When KLiO in P4/nmm, no. 129 is calculated with mBJ (remark: doubtful), the hole mass (harmonic mean over directions) is 3.008 m_e.